{"compound": "CaPdH2", "space_group": "P4/mmm", "method": "r2SCAN", "ΔE_f [eV per atom]": -0.61}
{"compound": "olivine-type MgAl₂S₄", "method": "r2SCAN", "ΔE_f [eV per atom]": -1.40}